DFT results

Compound; Space group; System; Theory; Remark; Result; experimental value
calcium indium oxide; Fd-3m; -; AMSET without the carriers' screening of phonons (r²SCAN's bands fitted to HSE06's, with spin-orbit coupling); -; "POP share of the total electron scattering rate at 900 K (pure crystal) 99 %; AMSET n-type PF_best/PF_worst at 900 K and the optimal doping for the best axis 1.0; (S²σ)_max along the best-performing axis (n-type, T = 900 K, AMSET) 2.8 μW/(cm K²); electrical conductivity at an electron concentration of 10¹⁹ cm⁻³ and 900 K (AMSET) 22 S/cm; electron drift mobility μ computed using AMSET at a carrier density of 10¹⁹ cm⁻³ and 900 K 14 cm² V⁻¹ s⁻¹"; -
ordered Hg0.5Zn0.5S; R3m; -; Boltzmann equation in r²SCAN; -; "coherence fraction κC/(κP + κC) at 300 K from r2SCAN BTE calculations 6.08 %; ratio of κL in the most conductive direction to that in the least conductive at 300 K (Boltzmann transport, r²SCAN) 1.70; smallest principal value of the lattice thermal conductivity tensor at 300 K from the Boltzmann transport equation with r²SCAN 1.15 W m-1 K-1; average phonon broadening relative to mode frequency at 300 K from the BTE with the r2SCAN functional 4.75 %; orientationally averaged κ_lat at 300 K from r2SCAN 1.69 W m-1 K-1"; -
CdGa4Sb4Se; R3m; -; HSE06+D3; -; "calculated minimum vertical gap between the valence and conduction bands 0.95 eV; calculated band gap in the presence of spin-orbit coupling 0.72 eV; calculated density 5.74 g/cm³; energy relative to competing phases 8 meV atom⁻¹"; -
(321)-oriented V-phase Nb4Ni4Si7 surface; -; NSP calculation; DFT-r2SCAN; -; surface energy σ 2.1 J/m2; -
ErZrMn4Si4; P4/mmm; -; DFT-r2SCAN; 4f moments left out; magnetic moment 0.0 Bohr magnetons per atom; -
SrBiO3; P21/c; temperature: 900, bands: hse06, doping: 19; Boltzmann transport at a constant relaxation time (r²SCAN's bands fitted to HSE06's, with spin-orbit coupling); -; "n-type Seebeck coefficient S (10¹⁹ cm⁻³, 900 K, CRTA) -367 μV K⁻¹; conductivity mass of electrons (n = 10¹⁹ cm⁻³, T = 900 K) 0.44 m₀; Nv*K* for 10¹⁹ electrons/cm³ at T = 900 K 1.5; n-type PF_max (900 K, τ = 10 fs) 39.4 μW/(cm K²); n-type PF_max (best axis, 900 K, τ = 10 fs) 46.4 μW/(cm K²); n-type PF_best/PF_worst at 900 K and the optimal doping for the best axis 1.6"; -
(211)-oriented pentaniobium trisilicide surface; I4/mcm; -; DFT-r2SCAN; -; electron work function 4.2 eV; -
PbYCuS3; Pnma; -; a photodiode's simulation (drift-diffusion, with HSE06's gap and AMSET on r²SCAN's bands); -; "photodiode 3 dB bandwidth 0.24 GHz; product of 3 dB bandwidth and QE 0.24 GHz; saturation photocurrent per unit area 57.4 A/cm²; photodiode quantum efficiency (QE) at 355 nm 100 %"; -
(100)-oriented HgSn3SbAs surface; P21/m; -; r²SCAN+rVV10; -; electron work function 4.4 eV; -
Ca2GeSiN4; Pc; temperature: 900; Boltzmann equation in r²SCAN; -; "mean κ_lat at T = 900 K obtained by solving the phonon Boltzmann equation with r2SCAN force constants 4.27 W m-1 K-1; smallest principal value of the lattice thermal conductivity tensor at 900 K from the Boltzmann transport equation with r²SCAN 3.54 W m-1 K-1; ratio of κL in the most conductive direction to that in the least conductive at 900 K (Boltzmann transport, r²SCAN) 1.50; average phonon broadening relative to mode frequency at 900 K from the BTE with the r2SCAN functional 3.68 %; coherence fraction κC/(κP + κC) at 900 K from r2SCAN BTE calculations 14.61 %"; -
Sr2Pd; C2/m; -; r²SCAN+rVV10; -; "spin polarization of the current (negative for minority spin) 0.00 %; rms electron velocity at the Fermi level 4.22 10⁵ m/s; lowest plasma frequency ωp along any direction 2.29 eV; ρλ figure of merit 34.6 10⁻¹⁶ Ω m²; ρλ along the best axis 28.9 10⁻¹⁶ Ω m²; ρλ along the worst axis 41.1 10⁻¹⁶ Ω m²"; -
sodium monouranate; Pbam; -; AMSET (on r²SCAN's bands); -; "electron mobility in the photodiode 0.8 cm² V⁻¹ s⁻¹; hole mobility in the photodiode 1.7 cm² V⁻¹ s⁻¹"; -
zircon-type scandium orthovanadate; I41/amd; -; DFT-r2SCAN; -; "calculated density 3.78 g/cm³; energy relative to competing phases -55 meV atom⁻¹; cohesive energy of the solid 6.48 eV/atom"; density 3600 kg/m³
langasite-type Ba3Fe3NbSi2O14; -; -; r²SCAN+U; -; incompressibility 91 GPa; -
YFeCo3B; P6/mmm; -; DFT-r2SCAN; -; magnetic moment 0.0 Bohr magnetons per atom; saturation moment per atom 0.717 μB
Ho3Fe4Ge4; Immm; -; DFT-r2SCAN; 4f moments left out; "largest site-resolved magnetic moment 2.65 μ_B; magnetisation μ0M 0.00 T; magnitude of the spin polarization at the Fermi level 0.00 %; energy change from FM to the most stable non-FM ordering -81 meV per magnetic atom"; -